First-principles data

At the r2SCAN level, the (112) surface of LiPt2Al [P4/mmm] shows a γ_surf of 1.7 J/m^2.

According to rev-vdW-DF2, GaSnSe2 [P3m1, trigonal] has a heat of formation of -0.5 eV per atom.

According to r2SCAN+U, SrCoO2F [Pnma, orthorhombic] has a heat of formation of -2.5 eV per atom.

At the r2SCAN+rVV10 level, CsCl-type RbBr [Pm-3m] shows a theoretical density of 4.06 g/cm^3, an energy relative to competing phases of -315 meV per atom and an E_coh per atom of 3.14 eV per atom. In the lab, RbBr (Fm-3m) shows a density of 3.358 g/cm³ (273 K) and a cohesive energy of 584 kJ/mol (heats of formation).

At the r2SCAN+rVV10 level, MgSc2TaS6 [F222, orthorhombic] shows a magnetization M of 0.0 μB/atom.

According to r2SCAN, Zn2Sc2O5 [P21/c] has a theoretical density of 4.70 g/cm^3, an energy relative to competing phases of 43 meV per atom and an E_coh per atom of 5.63 eV per atom.

At the r2SCAN level, BaHgICl [P4/nmm] shows a bulk modulus B_0 of 13 GPa.

According to r2SCAN, TaWMn3Si [P63mc, hexagonal] has an atomic volume of 13 A^3/atom.

At the r2SCAN level, BiVO4 [C2221, orthorhombic] shows an elastic shear modulus of 27 GPa and a Young modulus of 67 GPa.

According to HSE06, Tl2Cd3Te4 [Ibam] has a calculated VBM–CBM gap of 1.1 eV.

According to r2SCAN, a (01-12)-oriented MgScZrN3 surface [P3m1, trigonal] has a γ_surf of 1.3 J/m^2.

According to r2SCAN+rVV10, Al3NTe3 [P-3m1, trigonal] has an atomic volume of 25 A^3/atom.

At the r2SCAN level, CrAu7Bi [R3m, rhombohedral] shows a heat of formation of 0.0 eV per atom.

According to r2SCAN, LiBaB8 [P4mm] has a theoretical density of 3.71 g/cm^3, an energy relative to competing phases of 19 meV per atom, an E_coh per atom of 5.73 eV per atom and a DOS at E_F of 0.09 per eV per atom.

At the r2SCAN level, TiV5ZnGa [Cmmm] shows a calculated VBM–CBM gap of 0.0 eV.

At the r2SCAN+rVV10 level, Ru2P2Se [Pnma, orthorhombic] shows a site magnetic moment (max.) of 0.37 μB, a μ_0M_s of 0.00 T, an absolute DOS spin polarization at E_F of 0.00 % and a lowest energy among non-FM spin configurations, referenced to FM of -7 meV per magnetic atom.

At the r2SCAN level, GdSc3O6 [P63/m] shows a calculated VBM–CBM gap of 4.2 eV.

According to r2SCAN, Ca4SnO5 [P21/m] has a theoretical density of 3.79 g/cm^3, an energy relative to competing phases of 93 meV per atom and an E_coh per atom of 5.37 eV per atom.

At the r2SCAN+U level, FeMoO3 [C2/m, monoclinic] shows a heat of formation of -1.8 eV per atom.

According to PBEsol, PbRhO3 [Pnma, orthorhombic] has a theoretical density of 8.76 g/cm^3, an energy relative to competing phases of 159 meV per atom and a DOS at E_F of 0.65 per eV per atom.

According to r2SCAN, Mn2Co3Ge [R-3m, rhombohedral] has an energy gain ΔE of the spin-spiral (SS) state vs. the lowest collinear state of 0.0 meV per magnetic atom, a twist rate of the spin spiral of 0 ° per nm and a canting angle from collinear alignment of the spin spiral's closest spins that rotate relative to each other of 0.00 degrees.

At the r2SCAN+rVV10 level, CuGe2Sb2 [R3, rhombohedral] shows a heat of formation of 0.1 eV per atom.

According to r2SCAN+rVV10, ScGaTe2Se [P-3m1] has an atomic volume of 29 A^3/atom.

At the r2SCAN level, NbRuIn2Sn3 [Cmce, orthorhombic] shows an atomic volume of 22 A^3/atom.